Computed values

binary-encounter-Bethe (BEB) theory on G0W0 levels//ωB97X-D3(BJ) run on gaseous SiMe3(NiPr2), name: (diisopropylamino)trimethylsilane (remark: not checked against measurements) finished: electron energy E_max at peak ionization cross section = 71 eV
binary-encounter-Bethe (BEB) theory on G0W0 levels//ωB97X-D3(BJ) run on gaseous AlCl2(StBu), name: (tert-butanethiolato)dichloroaluminium (remark: not checked against measurements) finished: electron energy E_max at peak ionization cross section = 68 eV
binary-encounter-Bethe (BEB) theory on G0W0 levels//ωB97X-D3(BJ) run on gaseous SiF2Cl, name: chlorodifluorosilyl radical (remark: not checked against measurements) finished: electron energy E_max at peak ionization cross section = 88 eV
binary-encounter-Bethe (BEB) theory on G0W0 levels//ωB97X-D3(BJ) run on gaseous (COF)2, name: oxalyl fluoride (remark: not checked against measurements) finished: electron energy E_max at peak ionization cross section = 110 eV
binary-encounter-Bethe (BEB) theory on G0W0 levels//ωB97X-D3(BJ) run on gaseous SnMe3(SMe), name: (methanethiolato)trimethyltin (remark: not checked against measurements) finished: electron energy E_max at peak ionization cross section = 64 eV
binary-encounter-Bethe (BEB) theory on G0W0 levels//ωB97X-D3(BJ) run on gaseous SbMe2(OSiMe3), name: dimethyl(trimethylsiloxo)antimony (remark: not checked against measurements) finished: electron energy E_max at peak ionization cross section = 69 eV
binary-encounter-Bethe (BEB) theory on G0W0 levels//ωB97X-D3(BJ) run on gaseous BH2Ph, name: phenylborane (remark: not checked against measurements) finished: electron energy E_max at peak ionization cross section = 71 eV
binary-encounter-Bethe (BEB) theory on Hartree-Fock orbitals with an ωB97M-V threshold run on gaseous SiF3(iPr-amd), name: (N,N'-diisopropylacetamidinato)trifluorosilane (remark: not checked against measurements) finished: electron energy E_max at peak ionization cross section = 87 eV
binary-encounter-Bethe (BEB) theory on G0W0 levels//ωB97X-D3(BJ) run on gaseous SnMe3(OSiMe3), name: trimethyl(trimethylsiloxo)tin (remark: not checked against measurements) finished: electron energy E_max at peak ionization cross section = 70 eV
binary-encounter-Bethe (BEB) theory on G0W0 levels//ωB97X-D3(BJ) run on gaseous InMe(NH2)2, name: diamido(methyl)indium (remark: not checked against measurements) finished: electron energy E_max at peak ionization cross section = 76 eV
binary-encounter-Bethe (BEB) theory on G0W0 levels//ωB97X-D3(BJ) run on gaseous CF2=CFCH=CH2, name: 1,1,2-trifluoro-1,3-butadiene (remark: not checked against measurements) finished: electron energy E_max at peak ionization cross section = 95 eV
binary-encounter-Bethe (BEB) theory on G0W0 levels//ωB97X-D3(BJ) run on gaseous In(vinyl)3, name: trivinylindium (remark: not checked against measurements) finished: electron energy E_max at peak ionization cross section = 72 eV